First-principles data

r2SCAN gives H_i defect in amorphous In-Sc oxide, cation ratio In:Sc = 5:1 (charge -1, as a hydroxyl whose O is bonded to In at 2.15 Å, In at 2.27 Å, with the next O 1.77 Å from H) (remark: a learned potential made the glass; this method's wavenumbers just missed their lab check) a harmonic O-H stretching frequency of 3410 cm-1, a length of the O–H bond of 0.980 angstrom and a Bader charge of H of 0.58 e.

rev-vdW-DF2 with HSE06 band edges predicts that a Pd interstitial defect in rhombohedral InSe (with the pure elements as reservoirs) (remark: a lower state may be missing; not checked against measurements) has a defect formation energy at mid-gap of 0.26 eV and a most stable charge state with the Fermi level at midgap of 0.00 e.